Calculated properties

crystal & space group & theory & remark & magnetic moment [μB/atom] \\
\hline
Hf2ZrCo3 & P4/mmm & r²SCAN & doubtful & 0.5 \\